Simulation summary

crystal & system & method & remark & transition level below conduction band (+1/0) [eV] & transition level below conduction band (0/-1) [eV] & transition level above valence band (+1/-1) [eV] & transition level above valence band (+1/0) [eV] & transition level above valence band (0/-1) [eV] \\
\hline
O-site N dopant in a-InGaZnO₄ (3 K/ps quench) & at the oxygen site whose three bonds to indium measured 2.06, 2.09 and 2.10 Å before defect formation & HSE06 (relaxed in HSE06) & a learned potential made the glass; not checked against measurements, and a related check on crystals missed; one site in one model & 1.24 & 0.44 & 1.86 & 1.46 & 2.26 \\